- SiO$_2$ on Si$_{0.75}$Ge$_{0.25}$(110) coherently strained to Si, Si dangling bond (backed by three Si, a centre of the Pb family) with added Cl near the interface, d$_{int}$ = 1.0 Å (in Si$_{0.75}$Ge$_{0.25}$, from interface #1): hybrid DFT (HSE06) (remark: one site in one model; the site was built around H, so may be tight; a lower structure may be missing; not checked against measurements) reaction energy ΔE of passivation by atom exchange with Cl$_2$ molecules, for a Fermi level in the middle of the Si$_{0.75}$Ge$_{0.25}$ band gap (ΔE < 0 if exothermic) -2.42 eV, ΔE$_{pass}$ for HCl → 1/2 H$_2$ passivation (exothermic < 0), E$_F$ at midgap of Si$_{0.75}$Ge$_{0.25}$ -1.44 eV